We ran rev-vdW-DF2 on atomic F adsorbed on Cu(100), with half a layer of Cl in fourfold hollows (c(2×2)) (coverage 0.99 per nm²) and found that its shortest bond from adsorbate F to surface Cu is 2.13 Å.